Formula & Case & Method & Remark & Result \\
\hline
interstitial F in amorphous InGaZnO4 & mean over 4 sites with 2 In around the defect's anion & hybrid DFT (HSE06) & a learned potential made the glass; not checked against measurements; a lower hop is often missed; one hop doesn't show how mobile it is & minimum hopping barrier E_b of F in charge state -1 1.08 eV \\
Cl on O's site in amorphous In-Ga-Zn oxide (In:Ga:Zn = 10:1:1) & mean over sites & DD-PBE0 & a learned potential made the glass; not checked against measurements; a lower hop is often missed; one hop doesn't show how mobile it is & minimum hopping barrier E_b of Cl in charge state +1 1.62 eV \\